Crystal  Symmetry  System  Theory  Remark  HER driving force of conduction-band electrons at pH 7 from HSE06 [eV]  HSE06 driving force for water oxidation at pH 7 [eV]  Minimum HSE06 band-edge margin of the lowest-energy surface for straddling the water redox potentials at neutral pH [eV]
LiCuSiS3  Cc  (010) surface, against: water  band alignment (HSE06, as a correction to r2SCAN+rVV10)  a learned potential puts a cut that couldn't be used 0.08 J/m² lower  0.85  0.93  0.85
NaLiCdSnS4  Pc, #7  (010) surface, against: water  band alignment (HSE06, as a correction to r2SCAN+rVV10)  -  0.94  0.87  0.87